DFT results

[DFT (r2SCAN)] Li2Cu (space group P4/mmm): atomic volume = 14.4 Å³/atom
[AM05] monoclinic K2InBr5 (space group C2, no. 5): atomic volume = 42.1 Å³/atom
[hybrid DFT (HSE06)] orthorhombic Nb2Ni (space group Fmmm, no. 69): atomic volume = 15.2 Å³/atom
[hybrid DFT (HSE06)] hexagonal Sc2AuZnSi2 (space group P-6m2, no. 187) (remark: doubtful: it relaxed to a cell whose proportions differ from the given one's by over 8%): atomic volume = 17.7 Å³/atom
[DFT-PBEsol] tetragonal Fe5Li (space group P4/mmm, no. 123) (remark: doubtful): atomic volume = 11.1 Å³/atom
[BEEF-vdW] rhombohedral RhCu (space group R-3m, no. 166): atomic volume = 13.5 Å³/atom
[hybrid DFT (HSE06)] monoclinic CsKPdO2 (space group C2/m, no. 12): atomic volume = 19.1 Å³/atom
[r2SCAN+D3(BJ)-ATM] tetragonal Cs2RbTlCl4 (space group I4/mmm, no. 139): atomic volume = 38.3 Å³/atom